First-principles data

Task: estimate the rev-vdW-DF2 result for the band of the Ga-O stretch of O bonded to Ga, In and Zn (mixed with the Zn-O stretch of O bonded to two Ga and two Zn; one mode per cell) at the reacting site after the step O-H* + ZnEt2 → O-ZnEt* + C2H6 on amorphous InGaZnO4 with 6.9 OH per nm² (1.2 nm² cell) (remark: such values missed their lab check in r2SCAN+rVV10; one small patch, and a learned potential made the glass; the product may have lower forms; less sure, as it couples to atoms that were held).
Answer: harm. freq. 492 cm^-1

Q: What does HSE06 give for the Al_Hf–In_Hf pair in monoclinic hafnium dioxide (charge -1, spin 1/2, about C1 symmetry, nucleus: O with 3 Hf at 2.10 to 2.14 Å and 1 O at 2.15 Å, 2.15 Å from the atom with the most spin) (remark: this charge is never the stable one)?
A: The isotropic ¹⁷O hyperfine constant A_iso is -71.4 MHz, the uniaxial hyperfine constant b of the oxygen-17 nucleus (A∥ = a + 2b) is -61.6 MHz, the electric quadrupole interaction constant eQV_zz/h of O-17 is -4.85 MHz, the ηQ is 0.31, the ∫(ρ↑ − ρ↓) dV over the atom's Voronoi cell is 0.369 electrons and the Ns↑ − Ns↓ in the atom's PAW sphere is 0.011 electrons.

Task: estimate the r²SCAN with semicore states result for a Zn atom (bonded to 4 O at 1.96 to 2.04 Å) in amorphous In-Zn oxide (In:Zn = 1:2) (defect-free, quenched sample 6) (remark: such values missed their lab check; a learned potential made the glass).
Answer: ⁶⁷Zn quadrupole coupling constant (C_Q) -6.7 MHz

Q: What does TASK on r²SCAN geometries give for Si3Ge in the P-4m2 structure with 2.08% substitution of Si by Tl (7.5×10²⁰ cm⁻³) (ordered alloy host, neutral dopants in a periodic supercell, site with 2 Si and 2 Ge neighbors, lattice fixed at undoped r2SCAN values, C2v site, without spin-orbit coupling) (remark: the same calculation in HSE06 missed its lab check; another form is close in energy, and other methods may prefer it)?
A: The optical mass m_opt of the pristine host in the rigid-band approximation (RBA) at equivalent hole doping is 0.315 m₀ and the unscreened plasma energy of the undoped host in the rigid-band approximation at the same hole concentration is 1.82 eV.

Q: What does r²SCAN+rVV10 give for the band of the C-H stretch of CH bonded to two C and Ru (5 modes per cell) at the reacting site before the step O-Ru(C5H5)* + H2O + H2O → O-Ru(OH)* + CpH + H2O (earlier: RuCp2 binds at O-H and loses Cp as CpH) on (101) surface of α-cristobalite SiO2 with 4.9 Q³ silanols/nm² (1.6 nm² supercell) (remark: such values missed their lab check in r2SCAN+rVV10)?
A: The intensity-weighted ⟨ν̃_harm⟩ is 3210 cm^-1, the anharmonic frequency (Morse estimate) is 3084 cm^-1 and the harmonic wavenumber with deuterium substituted for hydrogen is 2379 cm^-1.

Task: estimate the r2SCAN result for solute Y atoms in cubic cobalt disilicide (CoSi2) (Fm-3m) (chemical potentials bounded by the elemental phases or spontaneous vacancy formation, competing compounds not considered) (remark: this method missed its lab check; this route is in doubt).
Answer: Q (V_Co mechanism, equilibrium, Co-rich, from the most stable site) 5.60 eV and Q (V_Co mechanism, equilibrium, Si-rich, from the most stable site) 2.52 eV

Task: estimate the r²SCAN+rVV10//rev-vdW-DF2 result for Al(CH3)2 adsorbed on Al/Ir-terminated IrAl(110) precovered with 2.9 PF3 per nm² (1.02 nm² cell) (remark: the same calculation in rev-vdW-DF2 missed its lab check on clean surfaces; a bond is so stretched that an adsorbate may be little more than its pieces).
Answer: formation energy relative to Al(s), CH4(g) and H2(g) -0.57 eV and shift in adsorption energy vs. the clean surface (positive if weaker) 0.07 eV

Task: estimate the RPBE//rev-vdW-DF2 result for SiBr3N(CH3)2* → SiBr2N(CH3)2* + Br* on Si-terminated HfSi(210) (b < c < a) (remark: the saddle is mainly another motion than the bond's breaking).
Answer: TS energy vs. gas-phase reactant 0.55 eV

Task: estimate the HSE06 result for the H-decorated V_O near the interface of SiO2 on the polar faces of 4H-polytype SiC (5.0 Å inside the amorphous SiO2 layer from interface 1, which it forms with the Si face ((0001)) of 4H-SiC) (remark: one site in one model; this method missed its lab check).
Answer: E(+1/0) − EV in terms of the 4H-SiC valence band edge 1.74 eV

Q: What does r2SCAN give for a Zn atom (bonded to 5 O; 3.91 Å from the defect) at an O vacancy (charge 0; the missing O was bonded to 2 Ga and 1 Zn; nearest metals Zn at 1.5 Å, Ga at 1.8 Å, Ga at 2.1 Å, Zn at 3.1 Å and Zn at 3.3 Å) in amorphous oxide with a metal composition of In:Ga:Zn = 1:1:2 (remark: not checked against measurements; a learned potential made the glass; includes a lasting rearrangement of the glass; with the core hole its sign may differ)?
A: The Zn 1s BE shift (initial state only) vs. mean Zn BE of the defect-free film is -0.37 eV and the ΔEB(Zn 1s, initial state) with respect to the same site in the defect-free cell is -0.12 eV.

Task: estimate the r²SCAN+rVV10//rev-vdW-DF2 result for H adatom on Al/Ru-terminated RuAl(110) (remark: the same calculation in rev-vdW-DF2 missed its lab check; the slab's lower magnetic state isn't used).
Answer: H2(g)-referenced formation energy -0.80 eV

Task: estimate the rev-vdW-DF2//r²SCAN+rVV10 result for the reaction O-H* + InMe3 → O-InMe2* + CH4 (first ligand exchange) on OH/H-terminated AlN(10-10), with one OH per surface Al and one H per surface N (surface cell area 0.93 nm²) (remark: not checked against measurements).
Answer: binding energy before reaction (negative if bound) -0.78 eV, net reaction energy including product desorption, from separated reactants to separated products -1.68 eV, energy change from separated reactants to products still adsorbed on the surface -1.78 eV and desorption energy of the gaseous product 0.11 eV

Task: estimate the RPBE ΔSCF on r²SCAN+rVV10 geometries result for a surface Ta atom (bonded to 10 Ta, and to F and Cl of the adsorbate; level with the adsorbate-free surface's top heavy atom; one of 2 alike) beside reacted ClF3 (split into Cl (on Ta) and 3 × F (on Ta)) on bare Ta(110) (coverage 0.81 per nm²) (remark: its lab check passed, but had no case like this; other products may be lower).
Answer: binding energy of the Ta 4f7/2 photoemission line (zero at the Fermi level, calibrated using one measured line) 22.24 eV and Ta 4f7/2 core-level shift with respect to the substrate line 0.67 eV

Q: What does r2SCAN give for a Ga atom (bonded to 4 O; 1.98 Å from the defect) at an O vacancy (charge +2; the missing O was bonded to 3 Ga; nearest metals Ga at 2.0 Å, Ga at 2.2 Å, Ga at 2.3 Å, Ga at 3.2 Å and In at 3.5 Å) in In-Ga-O in the amorphous phase (In:Ga at. ratio 1:1) (remark: not checked against measurements; a learned potential made the glass; without the cell's charged background, about 0.2 eV higher per unit of positive charge; with the core hole its sign may differ)?
A: The Ga 1s BE shift (initial state only) vs. mean Ga BE of the defect-free film is 0.30 eV and the ΔEB(Ga 1s, initial state) with respect to the same site in the defect-free cell is 0.39 eV.

Task: estimate the DD-r²SCAN result for the Si_As–V_Ga pair in zinc-blende gallium(III) arsenide (F-43m) (spin-polarized, total moment 0 μB at charge state 0 and 1 μB at charge state -1) (remark: it has rearranged away from the named sites; the same atoms are lower as another defect; one charge is never the lowest (negative U); one vibration describes it poorly; from an extrapolated curve; such values missed their lab check).
Answer: Huang–Rhys factor S for relaxation in charge state 0 from the geometry of charge state -1 25

Q: What does LDA give for a PtSSe (S-Pt-Se from the bottom) on HfS2 bilayer in AbC BcA stacking (atomic planes listed from the bottom, A/B/C for anions, layers strained to share one in-plane unit cell) (remark: not checked against measurements)?
A: The calculated E_gap is 0.8 eV.

Task: estimate the RPBE on rescaled rev-vdW-DF2 geometries result for Ir substituting for one N atom in the outermost layer of the TiN(100) surface (relaxed Ir position: off-site) (remark: the same calculation in rev-vdW-DF2 missed its lab check on pure metals; run without spin, though it may be magnetic).
Answer: substitutional formation energy of Ir on the N site relative to bulk Ir and NH3(g) − 3/2 H2 1.82 eV and segregation energy ΔE_seg referenced to a like site 4.3 Å beneath the surface (negative values favour this site) -4.41 eV

Task: estimate the PBE0-D3(BJ)/SMD//B3LYP-D4 result for NH3-promoted hydrolytic cleavage of the Si–N bond of Si(OSiH3)(NH2)2-NHSiH3 (a cluster representing silicon oxynitride) in water (3 extra explicit H2O, [etchant] = 1 M, associative pathway) (remark: this method missed its lab check; the change with temperature is unreliable; probably overstates the barrier, as another protonated group would leave first; ωB97M-V's Si-N barriers are far below those from measured etch rates).
Answer: decadic logarithm of the Eyring–Polanyi rate per bond in s⁻¹ at 80 °C with etchant at 1 mol dm⁻³ 4.0

Q: What does HISS give for V_Zn in zinc-blende ZnTe (spin-polarized, total moment 0 μB at charge state 0 and 1 μB at charge state -1) (remark: the spin is unsure; one vibration describes it poorly; such values missed their lab check)?
A: The effective phonon energy ħΩ in charge state 0, along the 0/-1 configuration coordinate is 17 meV, the Huang–Rhys factor S for relaxation in charge state -1 from the geometry of charge state 0 is 99, the effective phonon energy ħΩ in charge state -1, along the 0/-1 configuration coordinate is 16 meV and the FWHM at 0 K of the luminescence from electron capture by a centre of charge 0 is 0.24 eV.

Q: What does G0W0@ωB97X-D3(BJ)//ωB97X-D3(BJ) give for gaseous IrBr(CO)2 (name: bromodicarbonyliridium) (remark: not checked against measurements)?
A: The binding energy of the occupied level numbered 13 from the HOMO, degenerate sets counted once is 24.0 eV and the binding energy of the occupied level numbered 14 from the HOMO, degenerate sets counted once is 35.4 eV.

Q: What does PBEsol on HSE06 geometries give for the Ge_C–Mg_C pair in cubic carbon (C) (Fd-3m) (charge -1, spin 1/2, about Cs symmetry, nucleus: C with 4 C at 1.55 to 1.58 Å, 2.56 Å from the atom with the most spin, mean of 2 alike)?
A: The isotropic HFCC for ¹³C is 19.9 MHz, the b(¹³C) (where A∥ = a + 2b) is 1.27 MHz and the ∫(ρ↑ − ρ↓) dV over the atom's Voronoi cell is 0.012 electrons.

Task: estimate the ωB97X-D3(BJ) result for the product complex of the gas-phase reaction Zr(N(CH3)2)4 + C6H5OH → Zr(OC6H5)(N(CH3)2)3 + HN(CH3)2 (singlet; second reactant: a molecular model of a phenolic hydroxyl; surface modeled: an oxidised carbon mask, or a resist).
Answer: r_H–N (bond formed during the reaction) 1.02 Å and MBO of the H–N bond that forms in the reaction 0.94

Task: estimate the HSE06 ΔSCF on r²SCAN+rVV10 geometries result for an F atom (bonded to Ge of the surface; accepting an H bond from F) of reacted F2 (split into HF (with H from the slab, with no bond to the surface) and F (on Ge)) on (2×1)-reconstructed Ge(100) surface with each dimer atom capped by one H (adsorbate coverage of 0.78 per nm²) (remark: not checked against measurements; other products may be lower).
Answer: F 1s binding energy minus that of F bonded to F in gaseous F2 -7.44 eV

Task: estimate the LAK on r²SCAN geometries result for an In atom (bonded to 5 O and 1 H; to 6 O without the defect; 2.18 Å from the defect) at an O vacancy holding one H (charge +1; as H on metal; the missing O was bonded to 2 In and 2 Zn; nearest metals Zn at 1.8 Å, In at 2.2 Å, In at 2.2 Å, Zn at 2.9 Å and Zn at 3.5 Å) in amorphous oxide with a metal composition of In:Ga:Zn = 5:1:3 (remark: such values missed their lab check, which had only other elements; a learned potential made the glass; the sign means little, as η is near 1).
Answer: ¹¹⁵In NMR quadrupolar coupling parameter C_Q -197 MHz